First-principles data

rubidium germyl (RbGeH3) [#11]
functional: G0W0 with the Bethe-Salpeter equation (from r2SCAN)
remark: estimated for the indirect exciton, with the direct one at 3.96 eV
theoretical optical band gap (G0W0-BSE): 3.73 eV

MnGaSb2O6 [#2]
functional: r2SCAN+rVV10
net spin moment: 0.0 μ_B/atom

GdSn3 [Pm-3m]
functional: PBE
crystallographic density Dx: 8.04 g cm⁻³
energy relative to competing phases: -6 meV/atom
E_coh: 3.78 eV atom⁻¹
N(EF): 0.77 per eV per atom

gadolinium yttrium scandium oxide GdY2ScO6 [#2]
functional: PBE
net spin moment: 0.0 μ_B/atom

MgBe3SiC3 [#11], compare: mixture
functional: LDA
V0 (LDA): 8.21 Å³ per atom
LDA formation energy: -0.183 eV atom⁻¹

Cs2CrO3 [Cmcm]
functional: r2SCAN+U
V/N: 22 Å³ per atom

MgGe(OH)6 [P1]
functional: r2SCAN+U+rVV10
ΔEf: -1.6 eV atom⁻¹

SrZnSiO4 [#9]
functional: PBE
net spin moment: 0.0 μ_B/atom

Ca-Cu-Bi compound CaCuBi [#194]
functional: r²SCAN
central 80% width of the occupied Cu d PDOS: 1.49 eV

CsLiF2 [Fd-3m]
functional: HSE06
theoretical Eg: 8.0 eV

gadolinium molybdenum carbide Gd2Mo2C3 [#12]
functional: r²SCAN
crystallographic density Dx: 8.51 g cm⁻³
E_coh: 6.40 eV atom⁻¹
N(EF): 0.24 per eV per atom

rubidium calcium silver telluride RbCaAgTe2 [#119]
functional: HSEsol
V/N: 35 Å³ per atom

ZrTaN2 [P63/mmc]
functional: r²SCAN
ΔEf: -1.5 eV atom⁻¹

potassium sodium lithium phosphide KNaLiP [#216]
functional: G0W0 with the Wannier-Mott model (from r2SCAN)
remark: with the Wannier-Mott model standing in for that equation
theoretical optical band gap (G0W0-BSE): 2.88 eV

LaAg3(PO4)3 [Fm-3c]
functional: r²SCAN
V/N: 14 Å³ per atom

Cr2CCl2 [P-3m1]
functional: r²SCAN
largest site-resolved magnetic moment: 2.39 Bohr magnetons
magnetic polarization J: 0.00 T

lithium iron chromium oxide LiFe2Cr3O8 [#160]
functional: r2SCAN+U
crystallographic density Dx: 4.64 g cm⁻³
energy relative to competing phases: 11 meV/atom

FeMo(SO4)3 [R-3]
functional: HSE06
largest site-resolved magnetic moment: 4.11 Bohr magnetons
magnetic polarization J: 0.10 T

potassium vanadium tungsten chloride KVWCl6 [#143]
functional: r2SCAN+U
net spin moment: 0.0 μ_B/atom

sodium chromium arsenide Na2CrAs2 [#122]
functional: r²SCAN
crystallographic density Dx: 3.56 g cm⁻³
energy relative to competing phases: 108 meV/atom
E_coh: 2.65 eV atom⁻¹
N(EF): 0.28 per eV per atom

copper niobium sulfide CuNbS2 [#160]
functional: PBEsol
V/N: 16 Å³ per atom

BeSiO3 [#39], gap: G0W0, wavelength: 160, thickness: 500
functional: r2SCAN with independent particles and G0W0's gap, at long wavelengths
n(0) (IPA): 1.52
long-wavelength birefringence in the independent-particle approximation: 0.012

thallium copper telluride Tl2Cu6Te7 [#71]
functional: r²SCAN
crystallographic density Dx: 7.27 g cm⁻³
energy relative to competing phases: 43 meV/atom
E_coh: 3.00 eV atom⁻¹
N(EF): 0.32 per eV per atom

Cs2AuBrCl6 [C2/m]
functional: r2SCAN+rVV10
incompressibility: 14 GPa